Sr3Fe2O4Cl2 [I4/mmm], at 300 K
functional: r2SCAN+U
frequency ω at which the normalized cumulative κ_L of 100 nm grains reaches 50%: 101 cm-1
frequency ω at which the normalized cumulative κ_L of 100 nm grains reaches 90%: 316 cm-1

Hf1 S3 [P2₁/m, #11]
functional: r2SCAN + spin-orbit coupling
undoped Seebeck coefficient along the best-conducting direction at 900 K: -272 μV/K
thermopower S at 900 K (undoped, direction of second-highest electrical conductivity): -614 μV/K
intrinsic Seebeck coefficient along the least conductive principal axis at 900 K: 752 μV/K

Cu1 Pr1 Se2 [P2₁/c, #14]
functional: r²SCAN
shortest Cu–Se bond length: 2.46 Å
shortest Pr–Se bond length: 2.96 Å

B2 Ca3 Ni7 [R3̄m, #166]
functional: r²SCAN
a-axis plasma energy: 1.8 eV
plasma energy along the c axis: 2.9 eV

Mg1 Mn1 S4 V1 [Imm2, #44], T/K = 600
functional: r²SCAN
force from third-order IFCs as % of that from second-order IFCs at classical thermal displacements: 29
percentage share of four-phonon interactions in the scattering of heat-conducting phonons: 11
percent of lattice heat conduction due to interband phonon tunneling: 16

Mg3 Ni1 O4 [Cmmm, #65]
functional: r2SCAN+U
per cent change in a-axis length for a unit-cell volume change of 1 per cent: 0.34
Δb/b (%) per 1% ΔV/V: 0.33
percent change in lattice parameter c per 1% change in volume: 0.33

B3 BeSe, holes
functional: HSE06 + spin-orbit coupling
absolute Seebeck coefficient S(T = 600 K) at doping level N = 1e+18 cm⁻³: 586 μV/K
absolute Seebeck coefficient S(T = 600 K) at doping level N = 1e+19 cm⁻³: 389 μV/K
absolute Seebeck coefficient S(T = 600 K) at doping level N = 1e+20 cm⁻³: 204 μV/K
absolute Seebeck coefficient S(T = 600 K) at doping level N = 1e+21 cm⁻³: 79 μV/K

BaLa2S4 [I-42d], at 300 K
functional: r2SCAN+rVV10
phononic part of the thermal conductivity: 1.9 W m⁻¹ K⁻¹
isotope-pure lattice thermal conductivity (LTC): 1.9 W m⁻¹ K⁻¹
lattice thermal conductivity at a crystallite size of 100 nm: 1.4 W m⁻¹ K⁻¹
lattice thermal diffusivity (D_lat): 1.2 mm²/s
volumetric heat capacity at constant volume: 1.54 MJ/(m³ K)
heat-capacity-weighted anharmonic linewidth (% of frequency): 2.3

CrSnO2 [P63/mmc], at 300 K
functional: r2SCAN+U
remark: metallic, and in good metals electrons carry most of the heat; the lattice part leaves out scattering by electrons, so may be too high
a-axis lattice thermal conductivity of a single 100 nm grain: 22 W m⁻¹ K⁻¹
lattice thermal conductivity along the b axis within a single 100 nm grain: 22 W m⁻¹ K⁻¹
lattice thermal conductivity along the c axis within a single 100 nm grain: 5.0 W m⁻¹ K⁻¹

Cs₂AgBiCl₆ double perovskite [Fm3̄m, #225]
functional: r2SCAN+rVV10 and r2SCAN
effective LO phonon energy ħω_LO: 21 meV

S3 Sb2 [C2/m, #12], mobile electrons
functional: r2SCAN + spin-orbit coupling
peak relaxation-time-normalized power factor at room temperature: 7.1 ×10¹⁰ W/(m K² s)
peak relaxation-time-normalized power factor at 600 K: 18 ×10¹⁰ W/(m K² s)
peak relaxation-time-normalized power factor at 900 K: 27 ×10¹⁰ W/(m K² s)

Cl1 O3 Se1 Tb1 [Pnma, #62], T/K = 300
functional: r²SCAN
phononic part of the thermal conductivity: 2.1 W m⁻¹ K⁻¹
isotope-pure lattice thermal conductivity (LTC): 2.1 W m⁻¹ K⁻¹
lattice thermal conductivity at a crystallite size of 100 nm: 1.7 W m⁻¹ K⁻¹
lattice thermal diffusivity (D_lat): 1.1 mm²/s
volumetric heat capacity at constant volume: 1.79 MJ/(m³ K)
heat-capacity-weighted anharmonic linewidth (% of frequency): 3.1